Computed values

| Crystal | Space group | Method | Remark | Site magnetic moment (max.) [Bohr magnetons] | Magnetization [T] | Spin polarization ratio at the Fermi energy (absolute value) [%] | E(lowest non-FM order) − E(FM) [meV per magnetic atom] |
|---|---|---|---|---|---|---|---|
| VMo3S8 | P-6m2 | DFT-r2SCAN | the magnetic order is undecided | 0.92 | 0.05 | 54 | 0.0 |